First-principles data

RnF3 (P2_1/c) / HSE06+D3 / average distance from the Rn site to its first coordination shell 2.034 Å